Calculated properties

A neutral Zn-on-La antisite in CaLa2Zn3 (P4/mmm) (24-atom cell, from the pure elements) was studied in HSE06 (remark: doubtful: it includes the strain energy of another functional's geometry), where its formation energy equals 0.85 eV.
Within PBEsol, a neutral Cu vacancy in AgCu2Cl4 (P-42m) (28-atom cell, from the pure elements) (remark: doubtful) is found to have a formation energy of 1.19 eV.
Neutral Sb on the Bi site in SrZnBiSb (C2/m) (32-atom cell, from the pure elements) was studied in LDA (remark: doubtful: it includes the strain energy of another functional's geometry), where its formation energy equals -0.04 eV.
Neutral Mo on the Br site in Mo3S3Br (R-3) (28-atom cell, from the pure elements) was studied in PET-OMat-S (machine-learned potential), where its formation energy equals 5.11 eV.
Within HSE06, a neutral Se vacancy (site 5 of 7) in Cd7HgSe7Te (P3m1) (48-atom cell, from the pure elements) (remark: doubtful: it includes the strain energy of another functional's geometry) is found to have a formation energy of 3.27 eV.
A neutral N vacancy (next to 3 In and 3 Sc) in YSc3In2N6 (P-3m1) (36-atom cell, from the pure elements) was studied in HSE06 (remark: doubtful: it includes the strain energy of another functional's geometry), where its formation energy equals 2.61 eV.
Within optB88-vdW, neutral Zr on the Bi site in HfZrBi (I4mm) (27-atom cell, from the pure elements) (remark: doubtful: it includes the strain energy of another functional's geometry) is found to have a formation energy of 1.14 eV.
Within MACE-MPA-0 (machine-learned potential), a neutral Li vacancy in LiIO3 (P3) (30-atom cell, from the pure elements) is found to have a formation energy of 4.21 eV.
A neutral C interstitial in Y8Ge5Te (I-4) (28-atom cell, from the pure elements) was studied in PET-OMat-S (machine-learned potential), where its formation energy equals 0.88 eV.
Neutral Mo on the Cu site in MoCuAl2 (Cmmm) (32-atom cell, from the pure elements) was studied in r2SCAN+rVV10, where its formation energy equals 0.88 eV.
Within PET-OMat-S (machine-learned potential), neutral Se on the Au site in Cs5AuO2Se (P4/mmm) (36-atom cell, from the pure elements) is found to have a formation energy of 0.05 eV.
A neutral S vacancy (site 1 of 3) in MgHf4S8 (C2/m) (26-atom cell, from the pure elements) was studied in AM05 (remark: doubtful: it includes the strain energy of another functional's geometry), where its formation energy equals 4.31 eV.
Within HSE06, a neutral H interstitial defect in MoCr4Pt (F-43m) (24-atom cell, from the pure elements) (remark: doubtful: it includes the strain energy of another functional's geometry) is found to have a formation energy of 0.11 eV.
A neutral Li interstitial in La3CdAlS7 (P63) (24-atom cell, from the pure elements) was studied in PBEsol, where its formation energy equals 0.07 eV.
A neutral Al vacancy in TaW6Al (P4/mmm) (32-atom cell, from the pure elements) was studied in PBEsol, where its formation energy equals 3.24 eV.
Neutral Pt on the Ag site in La3Pt7Ag2 (C2/m) (36-atom cell, from the pure elements) was studied in HSE06 (remark: doubtful: it includes the strain energy of another functional's geometry), where its formation energy equals -1.29 eV.
Within r2SCAN+SOC, a neutral Hf vacancy in HfTi5C3N3 (P4mm) (48-atom cell, from the pure elements) is found to have a formation energy of 6.09 eV.
Within r²SCAN, a neutral Se vacancy (site 2 of 2) in ordered ZnSe0.5Te0.5 (Pmm2) (24-atom cell, from the pure elements) is found to have a formation energy of 3.74 eV.
A neutral Bi vacancy (site 3 of 3) in Ba5Bi3O (Fmmm) (36-atom cell, from the pure elements) was studied in r2SCAN+D3(BJ), where its formation energy equals 2.08 eV.
Within r2SCAN+D3(BJ)-ATM, neutral Cd on the Sn site in Cd3ZnSn2O8 (Imm2) (28-atom cell, from the pure elements) is found to have a formation energy of 4.86 eV.
Within HSE06, a neutral Pd vacancy in PdPtGe (P63mc) (36-atom cell, from the pure elements) (remark: doubtful: it includes the strain energy of another functional's geometry) is found to have a formation energy of 1.43 eV.
Within PBEsol, neutral Te on the S site (next to 1 Nb and 2 Re) in NbReS2Te2 (Imm2) (36-atom cell, from the pure elements) is found to have a formation energy of 1.17 eV.
A neutral Fe vacancy in langasite Ba3Fe3Si2TaO14 (46-atom cell, from the pure elements) was studied in N12 (remark: not the ground state; doubtful: it includes the strain energy of another functional's geometry), where its formation energy equals 4.46 eV.
Neutral Ag on the Sc site in Sc2AgAl2 (P4/mbm) (30-atom cell, from the pure elements) was studied in HSE06 (remark: doubtful: it includes the strain energy of another functional's geometry), where its formation energy equals 1.39 eV.